- GeVTe3 (space group P-1), (01-2) surface, ending in Te over Ge: r2SCAN+rVV10 work function 4.96 eV
- AgCuZnSnTe4 (space group I-4), (001) surface, ending in AgCu over 2 Te: r2SCAN+rVV10 work function 4.73 eV